Computed values

* ordered In0.5Al0.5P in P-4m2: HSE06@PBE calculated bandgap 2.26 eV; vs lab value: In0.5Al0.5P (alloy, F-43m): smallest direct gap 2.61 eV (film, 6e+17 carriers per cm³, p-type cladding layer in laser structure, photoreflectance)
* zinc-blende ZnS in F-43m, +1% uniaxial strain along [110]: HSE06@PBE calculated bandgap 3.37 eV; vs lab value: unstrained ZnS (zincblende, F-43m): band gap 3.68 eV (300 K)